Calculated properties

Calculations on tetragonal Al₅CuCo₂Ru₂(101) (P4/mmm) (11.6 Å slab) with r2SCAN+rVV10 (remark: doubtful: it includes the strain energy of another functional's geometry) yield a surface energy of 2.78 J/m².